Calculated properties

Compound; Space group; System; Functional; Remark; Result
(105) Y2Ag3 surface; I4/mmm, #139; -; r²SCAN; -; work function 3.5 eV
(11-2) Ca3MoO6 surface; P21/c, #14; -; r²SCAN; -; surface energy 1.1 J/m²
Gd7Pt2Te2; Imm2, #44; -; r²SCAN; -; "density 9.30 g/cm³; energy above competing phases 6 meV/atom; cohesive energy 5.10 eV/atom; states at Fermi level 0.61 per eV per atom"
CrTiTaO6; P42nm, #102; -; r²SCAN; -; "largest atomic moment 2.39 μB; magnetisation 0.00 T; lead of parallel spins over the best other order -5 meV per magnetic atom"
Sc5GeTe5; C2/m; (010) surface; r²SCAN+rVV10; -; work function 4.0 eV
RbLaSi(CN2)4; I-4; (110) surface; r²SCAN+rVV10; perhaps lowered by a distortion; surface energy 0.7 J/m²
Cd2In2O5; R3m, #160; -; r²SCAN; -; lattice thermal conductivity in its best direction at 300 K by the Boltzmann equation in r2SCAN 6.39 W/(m K)
Na4SnO4; P-1, #2; -; PBE0; -; "calculated least direct gap 4.52 eV; density 3.39 g/cm³; energy above competing phases 4 meV/atom"